Crystal; Space group; Case; Method; Net magnetic moment [μB per atom]
FeVOF₅; P3₁; -; DFT-r2SCAN; 0.2
La2TiGaO6; P4/mmm; on the lattice of La2TiScO6; DFT-PBEsol; 0.1